Calculations on Ga4GeSb2Se (I-42m) with DFT-PBEsol (remark: without LO-TO splitting) yield a highest phonon wavenumber at q = 0 (without LO–TO splitting) of 258 cm-1.
Calculations on monoclinic La₄Zn₄Mg₃In (Pm, #6) with DFT-HSE06 yield an enthalpy of formation of -0.32 eV atom⁻¹.
Calculations on orthorhombic CO₂ (Pnma, #62) (3 GPa) with rev-vdW-DF2 (remark: doubtful: the pseudopotential, basis or grid may have caused an error) yield a lowest zone-center optical phonon frequency (negative if imaginary) of -114.0 cm-1.
With DFT-r2SCAN, we obtain for Ga2Sc3N5 (C2/m) an electron effective mass m* of 0.48 m0.
With DFT-PBEsol, we obtain for trigonal Sr₃ZnBi₂O₉ (P-3m1, #164) an enthalpy of formation of -1.80 eV atom⁻¹.
With MACE-MPA-0 (machine-learned potential), we obtain for tetragonal Nb₂Co₂GaBi (I-42d, #122) an enthalpy of formation of -0.12 eV atom⁻¹.
Calculations on tetragonal GeIn₂Te₄ (I-4, #82) with DFT-r2SCAN yield a volume of 37.4 Å³ per atom.
With DFT-PBEsol, we obtain for orthorhombic Ni₃Co₃Ga₂ (Pmmm, #47) (remark: without LO-TO splitting) a highest phonon wavenumber at q = 0 (without LO–TO splitting) of 288 cm-1.